| Compound | Symmetry | System | Method | Remark | Result | experiment |
|---|---|---|---|---|---|---|
| monoclinic In2GeSiO7 | No. 8 | sheared by +4.5% between the [001] and [010] axes | DFT (PBEsol) | - | conduction-band effective mass 0.30 m0 | - |
| orthorhombic BaSrHfZrO6 | No. 47 | uniaxial [001] strain of +1%, laterally clamped | r2SCAN meta-GGA | doubtful | harmonic mean of the directional hole effective masses 1.303 m0 | - |
| β-Sn3N4 | - | - | DFT (PBEsol) | - | mass per unit volume 5.933 g/cm^3; mean nearest-neighbour distance 2.026 Å; a-axis length 8.814 Å; lattice constant c 3.429 Å; average Sn-site bond length (4 nearest neighbors) 2.036 Å | Sn3N4 (γ, spinel, Fd-3m): density 7.42 g/cm³ |
| IrPd3Si4 | Pm | - | DFT (PBE) | - | calculated E_g 0.0 eV | - |
| rhombohedral MgLa2BiO6 | No. 148 | - | MACE-MPA-0 (machine-learned potential) | - | atomic volume 15 Å3/atom | - |
| rhombohedral ordered MgS0.8Se0.2 | No. 160 | - | PET-MAD-S 1.6 (machine-learned potential) | - | atomic volume 23 Å3/atom | - |
| rhombohedral CrNbCN | No. 160 | - | DFT (PBE) | - | magnetization M 0.5 μB/atom | - |
| monoclinic HfV3Si4 | No. 6 | - | rev-vdW-DF2 | - | density of states within about 0.2 eV of the Fermi energy 0.766 states/eV per atom | - |
| monoclinic Zn2PbSn | No. 6 | +2% isotropic strain within the (001) plane | DFT (PBE) | - | density of states within about 0.2 eV of the Fermi energy 0.412 states/eV per atom; average electron speed at the Fermi level 10.68 10⁵ m/s; elastic strain energy 3.287 meV/atom; mean in-plane stress (negative in compression) 1.016 GPa | - |
| rhombohedral InGaMgO4 | No. 160 | - | CHGNet 0.3.0 (machine-learned potential) | - | lowest optical-branch frequency at the BZ center (negative for an imaginary mode) 88.47 cm-1 | - |
| orthorhombic TiGeSi2O8 | No. 71 | -2% isotropic strain within the (100) plane | HSE06 hybrid DFT | - | calculated smallest valence-to-conduction band gap at the same k-point 3.420 eV | - |
| BaPI | Cc | +1.2% biaxial strain in the (100) plane | SevenNet-l3i5 (machine-learned potential) | - | atomic volume 38 Å3/atom | - |
| Hg3S2Se | C2 | - | PBE+D3(BJ) | - | bulk modulus B_0 25 GPa | - |
| monoclinic Zn10SSe8Te | No. 8 | -3% isotropic strain within the (001) plane | PBE+D3(BJ) | - | calculated smallest valence-to-conduction band gap at the same k-point 0.938 eV | - |
| monoclinic NbTi2Si2Ge | No. 10 | +1.5% isotropic strain within the (001) plane | r2SCAN meta-GGA | - | longest Si–X distance (X = first-shell neighbor) 3.103 Å; strain perpendicular to the (001) plane -1.511 % | - |
| tetragonal MoRu | No. 123 | - | DFT-LDA | - | atomic volume 14 Å3/atom | - |
| PtZrTiS6 | - | ultrathin sheet | r2SCAN meta-GGA | - | ionization potential (IP) 6.4 eV | - |
| orthorhombic LiGaSSe | No. 24 | - | DFT (PBE) | - | harmonic mean of the directional hole effective masses 0.494 m0 | - |
| cubic KF | No. 225 | +0.8% isotropic strain within the (001) plane | MACE-MPA-0 (machine-learned potential) | - | lowest optical-branch frequency at the BZ center (negative for an imaginary mode) 154.2 cm-1 | - |
| cubic CuSn3 | No. 221 | - | r2SCAN meta-GGA | - | density of states within about 0.2 eV of the Fermi energy 0.424 states/eV per atom | - |
| orthorhombic Hf4CN3 | No. 65 | under uniaxial strain of -0.75% in the [010] direction | DFT (PBEsol) | - | a-axis length 6.406 Å; lattice parameter b 8.970 Å; lattice constant c 3.199 Å; mass per unit volume 13.87 g/cm^3; mean nearest-neighbour distance 2.239 Å; minimum distance from N to its nearest neighbors 2.243 Å | - |
| tetragonal KLi2BN2 | No. 139 | +0.5% isotropic strain within the (110) plane | DFT-LDA | - | atomic volume 11 Å3/atom | - |
| ordered W0.5Mo0.5Se2 | - | ultrathin sheet | r2SCAN meta-GGA | - | a-axis length 3.318 Å; lattice parameter b 5.750 Å; mean nearest-neighbour distance 2.532 Å; thickness between the outermost atoms 3.320 Å; minimum distance from Se to its nearest neighbors 2.529 Å; longest Se–X distance (X = first-shell neighbor) 2.539 Å | - |
| SnGeO4 | Cmmm | +2% biaxial strain in the (001) plane, other dimensions held | rigid-ion Morse (force field) | - | elastic strain energy 14.26 meV/atom; mean in-plane stress (negative in compression) 10.18 GPa | - |